DFT results

[r2SCAN+rVV10] GaAlSb2 in P-4m2, Re on Al's site, an ordered alloy: d_NN(Re–Sb) at q = +1 = 2.59 angstrom, magnitude of the Re displacement from its lattice site for defect charge +1 = 0.06 angstrom, d_NN(Re–Sb) at q = 0 = 2.58 angstrom, magnitude of the Re displacement from its lattice site for defect charge 0 = 0.03 angstrom